Within rev-vdW-DF2, CH₃C(CH₃)OH on Ru(0001) is found to have a shortest C–Ru bond length between adsorbate and surface of 2.17 Å, a shortest O–Ru bond length between adsorbate and surface of 2.21 Å, a C–C bond distance in the adsorbate of 1.52 Å and a r(C–O) within the adsorbate of 1.50 Å.